Calculated properties

| Formula | Space group | Method | Remark | Computed E_gap [eV] |
|---|---|---|---|---|
| MnRuP | P-62m | HSE | not the ground state | 0.0 |